Computed values

UFe4Al8 (I4/mmm), (100)-oriented surface by DFT (r2SCAN) => surface energy γ 1.67 J/m2
CuAlGeTe4 (I-4), neutral Te vacancy, Te-rich by r²SCAN+rVV10 => formation energy 2.06 eV